crystal & symmetry & functional & lowest ω$_{opt}$(Γ) (< 0 if imaginary) [cm⁻¹] \\
\hline
monoclinic IrPS$_3$Se & C2/m, no. 12 & MACE-MPA-0+D3(BJ) (machine-learned potential) & 67.71 \\